{"formula": "Cu2GeTe3", "sg": "Cm, No. 8", "xc": "r2SCAN", "a-axis lattice constant [angstrom]": 7.315, "b-axis lattice constant [angstrom]": 12.65, "unit-cell parameter c [angstrom]": 4.289}
{"formula": "AlCo2Ge2", "sg": "P-3m1, No. 164", "case": "(0001) surface, 4.7 Å thick film", "xc": "v2-sregTM", "D(E) averaged from about 0.2 eV below to about 0.2 eV above EF [states/eV per atom]": 0.511}